Calculated properties

According to SevenNet-l3i5 (machine-learned potential), AlInSi2O7 (C2) has a formation energy of -2.5 eV/atom.